Calculated properties

With HISS, we obtain for AlB4N4P [R3m, no. 160] (+1.2% shear strain between [11-20] and [1-100]) (remark: doubtful) a calculated electronic band gap of 0.87 eV.
With TM, we obtain for intermetallic VFeRhPt [Pmmm, no. 47] (remark: doubtful: it includes the strain energy of another functional's geometry) a formation energy from the elements of -0.39 eV atom⁻¹.
With r²SCAN, we obtain for potassium hexafluorostannate(IV) (K2SnF6) [P-31m, no. 162] a lowest zone-centre optic mode frequency (negative when imaginary) of -44.24 1/cm, an ε∞ (isotropic average) of 1.905, a polarization-averaged long-wavelength refractive index of 1.380 and a linear birefringence (e-ray index minus o-ray index) of -0.005.
With PET-MAD-S 1.6 (machine-learned potential), we obtain for intermetallic CaMgZn2In [I-4m2, no. 119] a Hill-averaged shear modulus GH of 23.26 GPa, a Young's modulus E in the Hill approximation of 60.54 GPa, a second-order elastic constant C11 of 66.25 GPa, a second-order elastic constant C12 of 42.58 GPa, a second-order elastic constant C13 of 39.27 GPa and a second-order elastic constant C33 of 84.29 GPa.
Calculations on CsZn2BO3Cl2 [R32, no. 155] with rSCAN (remark: doubtful: it includes the strain energy of another functional's geometry) yield a formation energy from the elements of -2.06 eV atom⁻¹.
With HSE, we obtain for FrYSe2 [R-3m] a lattice parameter along the a axis of 4.261 Å, a c of 25.45 Å, a density of 5.850 g/cm3, a ⟨dNN⟩ of 3.090 Å, a minimum first-shell distance around Fr of 3.655 Å and a longest Fr–neighbour distance in the first coordination sphere of 3.655 Å.
Calculations on Sn6Se2TeS3 [C2, no. 5] with GGA-PBEsol yield a formation energy from the elements of -0.42 eV atom⁻¹.
Calculations on GaAlNAs [P-4m2] (on the lattice of GaAlNP) with r²SCAN yield a lowest zone-centre optic mode frequency (negative when imaginary) of 75.54 1/cm.
Calculations on scandium cadmium aluminum oxide (ScCd3AlO6) [R3m, no. 160] with GGA-PBEsol yield a Debye characteristic temperature from elastic data of 315.2 K.
Calculations on dimanganese nitride (Mn2N) [P6_3/mmc, no. 194] (+3.6% biaxial strain in the (0001) plane) with r²SCAN yield a lowest zone-centre optic mode frequency (negative when imaginary) of 165.6 1/cm.
With GGA-PBEsol, we obtain for Ca2Si3GeO10 [P-1] a Hill-averaged shear modulus GH of 68.44 GPa, a Young's modulus E in the Hill approximation of 178.9 GPa, a largest normal-mode wavenumber at the simulation cell's Brillouin-zone center of 978.4 1/cm, an excess enthalpy over a mechanical mixture of C2/c CaGe2O5 and C2/c CaSi2O5 of -12.79 meV/atom, a Poisson's ratio (Hill) of 0.307 and an isotropic aggregate VP of 7.899 km/s.
Calculations on CsCl-type NiMn (+3% uniaxial strain along [111]) with GGA-PBEsol yield a DOS within ~0.2 eV of EF of 0.785 states/eV per atom, a mean Fermi speed of 3.232 10⁵ m/s, a spin polarisation of the electronic states near the Fermi level of -64.54 %, a largest local spin magnetic moment μ_spin of 3.445 μ_B, an E_strained − E_unstrained of 8.711 meV/atom and a longitudinal stress in uniaxial tension (+) or compression (−) of 7.628 GPa.